Simulation summary

- Bi3In5 (space group I4/mcm), r2SCAN structure: PBEsol (remark: without dispersion, so weakly bound layers or chains may lie too far apart) ⟨vF⟩ 6.21 ×10⁵ m/s
- L12 LaTl3 (space group Pm-3m), r2SCAN structure: HSE06 ⟨vF⟩ 9.77 ×10⁵ m/s
- CaNi2Zn3 (space group P6/mmm), r2SCAN structure: LAK ⟨vF⟩ 5.25 ×10⁵ m/s
- B6Rh8Sr3 (space group Fmmm), r2SCAN structure, axes a < b < c: LAK ⟨vF⟩ 4.84 ×10⁵ m/s
- GeNi2 (space group Pnma), r2SCAN structure, axes b < a < c: LAK ⟨vF⟩ 4.36 ×10⁵ m/s
- fluorite-type LaH2 (space group Fm-3m), r2SCAN structure: r2SCAN ⟨vF⟩ 5.59 ×10⁵ m/s
- Ni4ScSn (space group F-43m), r2SCAN structure: r2SCAN with spin–orbit coupling ⟨vF⟩ 2.74 ×10⁵ m/s
- Rh3Sn5Y2 (space group Cmc21), r2SCAN structure, axes a < c < b: r2SCAN ⟨vF⟩ 4.82 ×10⁵ m/s
- Ta6Ga5 (space group P63/mmc), r2SCAN structure: LAK ⟨vF⟩ 3.94 ×10⁵ m/s
- Pb2Pd (space group I4/mcm), r2SCAN structure: LAK ⟨vF⟩ 8.54 ×10⁵ m/s
- HfRe2 (space group P63/mmc), r2SCAN structure: HSE06 ⟨vF⟩ 5.43 ×10⁵ m/s
- ScZn12 (space group I4/mmm), r2SCAN structure: PBEsol ⟨vF⟩ 9.94 ×10⁵ m/s